{"formula": "gaseous LuI2", "case": "name: lutetium diiodide", "xc": "ωB97M-V//ωB97X-D3(BJ)", "Lu 6s character of the excess-electron orbital in the relaxed anion [%]": 65, "Lu 5d character of the excess-electron orbital in the relaxed anion [%]": 19, "I 5p character of the excess-electron orbital in the relaxed anion [%]": 6, "share of the attached electron's orbital in the relaxed anion not accounted for by the isolated atoms' occupied shells [%]": 11, "RMS radius of the excess-electron orbital in the relaxed anion [angstrom]": 2.3}